{"compound": "ZrNbTc2", "space_group": "Fm-3m", "method": "DFT-r2SCAN", "density [g/cm³]": 9.43, "energy above competing phases [meV/atom]": 8, "cohesive energy [eV/atom]": 6.59, "states at Fermi level [per eV per atom]": 0.80}
{"compound": "GaRhTa", "space_group": "Pnma", "method": "DFT-r2SCAN", "density [g/cm³]": 12.67, "energy above competing phases [meV/atom]": 120, "cohesive energy [eV/atom]": 5.89, "states at Fermi level [per eV per atom]": 0.58}
{"compound": "Al2HoSi2", "space_group": "P-3m1", "method": "DFT-r2SCAN", "density [g/cm³]": 4.63, "energy above competing phases [meV/atom]": -5, "states at Fermi level [per eV per atom]": 0.30}
{"compound": "BiPtSb", "space_group": "P213", "method": "DFT-r2SCAN", "density [g/cm³]": 11.94, "energy above competing phases [meV/atom]": 12, "cohesive energy [eV/atom]": 3.89, "states at Fermi level [per eV per atom]": 0.18}
{"compound": "Pd5AgTe", "space_group": "P4/mmm", "method": "DFT-r2SCAN", "density [g/cm³]": 10.61, "energy above competing phases [meV/atom]": 3, "cohesive energy [eV/atom]": 3.85, "states at Fermi level [per eV per atom]": 0.38}
{"compound": "Pd2SrZn2", "space_group": "I4/mmm", "method": "DFT-r2SCAN", "density [g/cm³]": 7.20, "energy above competing phases [meV/atom]": 49, "cohesive energy [eV/atom]": 3.14, "states at Fermi level [per eV per atom]": 0.30}
{"compound": "Ba2GaGeP", "space_group": "P21/m", "method": "DFT-r2SCAN", "density [g/cm³]": 4.55, "energy above competing phases [meV/atom]": 34, "cohesive energy [eV/atom]": 3.71}
{"compound": "Ga2OTi6", "space_group": "Fm-3m", "method": "DFT-r2SCAN", "density [g/cm³]": 5.55, "energy above competing phases [meV/atom]": 27, "cohesive energy [eV/atom]": 5.02}
{"compound": "TiNb5C6", "space_group": "C2/m", "method": "DFT-PBEsol", "density [g/cm³]": 7.46, "energy above competing phases [meV/atom]": 2, "states at Fermi level [per eV per atom]": 0.36}
{"compound": "Co2Nb4Se13", "space_group": "C2/m", "method": "r²SCAN+rVV10", "density [g/cm³]": 6.07, "energy above competing phases [meV/atom]": 54, "cohesive energy [eV/atom]": 4.51, "states at Fermi level [per eV per atom]": 0.07}
{"compound": "K2ZnGeTe4", "space_group": "I-42m", "method": "r²SCAN+rVV10", "density [g/cm³]": 4.79, "energy above competing phases [meV/atom]": -14, "cohesive energy [eV/atom]": 2.90}
{"compound": "YZrGa3", "space_group": "Cmcm", "method": "DFT-r2SCAN", "density [g/cm³]": 6.43, "energy above competing phases [meV/atom]": 28, "cohesive energy [eV/atom]": 4.39, "states at Fermi level [per eV per atom]": 0.39}
{"compound": "Al2CaGe2", "space_group": "I4/mmm", "method": "DFT-r2SCAN", "density [g/cm³]": 3.81, "energy above competing phases [meV/atom]": 154, "cohesive energy [eV/atom]": 3.74, "states at Fermi level [per eV per atom]": 0.18}
{"compound": "NiRh2O4", "space_group": "I41/amd", "method": "DFT-r2SCAN", "density [g/cm³]": 7.19, "cohesive energy [eV/atom]": 4.73}
{"compound": "HZO", "space_group": "P21/c", "method": "SCAN", "density [g/cm³]": 7.31}
{"compound": "CHf3Ni", "space_group": "Cmcm", "method": "DFT-r2SCAN", "density [g/cm³]": 12.56, "energy above competing phases [meV/atom]": 10, "cohesive energy [eV/atom]": 6.93, "states at Fermi level [per eV per atom]": 0.62}